| Compound | System | Theory | Shortest nonbonded F···Al distance between adsorbate F and surface Al [Å] | Largest Δr(C–F) upon adsorption [Å] | Largest Δr(C–H) upon adsorption [Å] |
|---|---|---|---|---|---|
| CHF3(ads) on clean Al(111) | intact molecule, surface coverage 0.91 nm^-2 | r²SCAN+rVV10 | 3.49 | -0.003 | 0.002 |